First-principles data

| crystal | space group | theory | result |
|---|---|---|---|
| lead zirconium titanium oxide Pb3ZrTi2O9 | Pmm2, No. 25 | r2SCAN meta-GGA | bulk modulus B_0 91 GPa |
| strontium manganese niobium oxide Sr2MnNbO6 | I4/mmm, No. 139 | r2SCAN+U | net magnetic moment μ 0.00 μB per atom |